Computed values

tetragonal Hf2Sn (space group I4/mcm); r2SCAN meta-GGA; product of resistivity and electron mean free path along the c direction 12.14 10⁻¹⁶ Ω m²
Al3PAs2 (space group I-4m2), -1% biaxial strain in the (001) plane; r2SCAN meta-GGA; energy relative to the unstrained structure 1.787 meV atom⁻¹; mean in-plane stress σ∥ (positive = tensile) -1.310 GPa
cristobalite-type BAsO4 (space group I-4); PET-MAD-S 1.6 (machine-learned potential) (remark: without LO-TO splitting); highest Γ-point phonon frequency 966 1/cm
Pb4SSe2Te (space group R3m), at 3 GPa; DFT (PBEsol); atomic volume 27.4 A^3/atom